| Crystal | System | Functional | Result |
|---|---|---|---|
| gaseous TeO3 | name: tellurium trioxide | ωB97X-D3(BJ) | center–ligand internuclear distance R(Te–O) 1.766 Å; θ_O-Te-O 120 ° |
| gaseous TeO2F2⁻ | doublet, anion of: difluorodioxotellurium | ωB97X-D3(BJ) | center–ligand internuclear distance R(Te–O) 1.792 Å; center–ligand internuclear distance R(Te–F) 2.006 Å; θ_F-Te-F 149 °; θ(F–Te–O) 98 °; θ_O-Te-O 115 ° |
| gaseous Te(OtBu)2 | - | PBE0-D3(BJ) | r(Te-O) between the central atom and the ligand 1.945 Å; IAO charge on the central Te 0.82 e; Bader charge of the central Te atom 1.11 e |